{"compound": "TiV2CN2", "space_group": "Cm, monoclinic", "method": "r2SCAN", "volume [Å³/atom]": 9}